Computed values

| Crystal | System | Method | Remark | Result |
|---|---|---|---|---|
| 4H-SiC | carbon-magnesium pair (C_Si–Mg_Si), Si_k–Si_k site pair, M(q = -1) = 1 μ_B, M(q = -2) = 0 μ_B | DD-r2SCAN + one-dimensional multiphonon theory with HSE06 coupling | other routes probably dominate; such values missed their lab check badly, and real capture can be far faster | direct non-radiative multiphonon capture cross-section for electrons at 300 K, defect initially in charge state -1 7.8e-23 cm² |
| c-In2O3 | vacancy-fluorine pair (Vac_In–F_i), at the In site with 6 O neighbors (average distance 2.19 Å), spin moment 2 μB in the 0 charge state and 1 μB in the -1 charge state | r2SCAN + one-dimensional multiphonon theory with HSE06 coupling | the same atoms are lower as another defect; one charge is never the lowest (negative U); the host also self-traps holes; from an extrapolated curve; other routes probably dominate; such values missed their lab check badly, and real capture can be far faster | hole trapping cross-section at 300 K, direct multiphonon mechanism, trap charge -1 before capture 1.7e-15 cm² |
| monoclinic ZrO2 | nitrogen at an interstitial site (N_i), total magnetic moment 1 μB for q = 0 and 0 μB for q = -1, metastable configuration at q = 0 | DD-r2SCAN + one-dimensional multiphonon theory with HSE06 coupling | one charge is never the lowest (negative U); depends on where the coupling is taken; such values missed their lab check badly, and real capture can be far faster | direct non-radiative multiphonon capture cross-section for electrons at 300 K, defect initially in charge state 0 5e-22 cm² |